[DFT (r2SCAN)] ε-bismuth oxide: total (electronic + ionic) dielectric constant = 31.0; vs measured: Bi2O3 (P21/c): static permittivity 18.2 (298 K, at 2 MHz)
[MS-PBEl] aluminum tetraoxycarbide in Cmc2₁, orthorhombic, +1% (001) biaxial strain, out-of-plane dimension fixed: strain energy = 2.281 meV/atom, mean in-plane normal stress in the tension-positive convention = 3.111 GPa
[DFT (r2SCAN)] GeO₈Sn₂Zr in I4̄, tetragonal: effective mass of electrons = 0.31 m₀
[revTPSS] IrNbZn in P6̄m2, hexagonal: calculated energy band gap = 0.00 eV
[MACE-MPA-0 (machine-learned potential)] Mg2NiO3 in Immm: atomic volume = 9.6 Å^3/atom
[r2SCAN+rVV10] tritin tetroxide in P2₁/c, monoclinic, +1% uniaxial deformation along [001]: cell length a = 8.127 Å, b lattice parameter = 4.813 Å, unit-cell edge length c = 5.805 Å, mass density = 6.163 g/cm³, mean distance to the closest neighbouring atom = 2.068 Å, min. O–1NN distance = 2.066 Å
[DFT (r2SCAN)] AlIn₂LuS₂Se₄ in P1, triclinic: atomic volume = 23.6 Å^3/atom
[hybrid DFT (HSE06)] HfNi₃TiW in R3m, rhombohedral: longitudinal sound velocity vl (polycrystalline) = 5.002 km s⁻¹, shear sound speed (polycrystalline) = 2.420 km s⁻¹, elastic-constant Debye temperature TD = 334.9 K
[DFT (r2SCAN)] Be₂Cd₂Te₅Zn in R3m, rhombohedral: harmonic mean of the directional hole effective masses = 0.322 m₀
[MS-B86bl] Al₆Ti₂Y in P6/mmm, hexagonal: atomic volume = 17.8 Å^3/atom
[DFT-PBEsol] Al₂Ga₃InP₆ in P3m1, trigonal (remark: doubtful): mean electronic dielectric constant ε∞ = 9.777, direction-averaged n(0) = 3.127
[DFT (r2SCAN)] As₂PbTe₄ in R3̄m, rhombohedral (remark: doubtful: it includes the strain energy of another functional's geometry): ΔEf = -0.10 eV atom⁻¹
[DFT-PBEsol] Sc4ZrTi3In4 in C2/m: density of electronic states g(E) within roughly 0.4 eV on either side of the Fermi level = 1.031 states/eV per atom, spin polarisation in the vicinity of the Fermi level = 12.25 %, G_Hill = 45.85 GPa, Young's modulus (Voigt–Reuss–Hill average) = 117.1 GPa, maximum phonon frequency at Γ (simulation cell) = 243.9 1/cm, largest on-site spin moment = 1.201 μB
[r2SCAN+rVV10] Pb4Ge3Si3 in Imm2 (remark: doubtful: it includes the strain energy of another functional's geometry): ΔEf = 0.31 eV atom⁻¹
[DFT-PBEsol] PbCd3Se2S2 in C2, +1.5% shear strain between [001] and [010]: mean distance to the closest neighbouring atom = 2.589 Å, min. Cd–1NN distance = 2.508 Å, maximum distance from Cd to its first-shell neighbors = 2.681 Å
[DFT-PBEsol] AlAsBiIn in P4̄m2, tetragonal: bulk modulus B0 = 49 GPa
[rVV10] gold(III) bromide in P1̄, triclinic, under 3 GPa: frequency of the lowest Γ-point optical mode (negative values denote imaginary frequencies) = 51.28 1/cm
[BEEF-vdW] N₃Sc₂Zr in Immm, orthorhombic: atomic volume = 11.7 Å^3/atom
[DFT-PBEsol] Au₅Zn in P2/m, monoclinic: density of electronic states g(E) within roughly 0.4 eV on either side of the Fermi level = 0.284 states/eV per atom, maximum phonon frequency at Γ (simulation cell) = 168.1 1/cm
[hybrid DFT (HSE06)] rock-salt gallium arsenide (remark: doubtful: it includes the strain energy of another functional's geometry): relative energy vs. the sphalerite-type polymorph = 426.3 meV/atom
[hybrid DFT (HSE06)] AsCdInS in R3m, rhombohedral: calculated energy band gap = 0.88 eV
[DFT (r2SCAN)] BiCoS in Pmn2₁, orthorhombic, +2.25% (010) biaxial strain, out-of-plane dimension fixed: density of electronic states g(E) within roughly 0.2 eV on either side of the Fermi level = 0.254 states/eV per atom, strain energy = 13.39 meV/atom, mean in-plane normal stress in the tension-positive convention = 4.982 GPa
[DFT (r2SCAN)] CsS₃Si in P1̄, triclinic, using the CsSiSe₃ cell parameters (remark: without LO-TO splitting): highest optical phonon frequency at Γ = 655 1/cm
[WC] Mo5Si in Cmmm: density of electronic states g(E) within roughly 0.4 eV on either side of the Fermi level = 0.798 states/eV per atom